Simulation summary

crystal, space group, case, functional, net magnetic moment [μB/atom]
VNbTaO6, P42nm, "AFM, alternating (001) planes", AM05, 0.00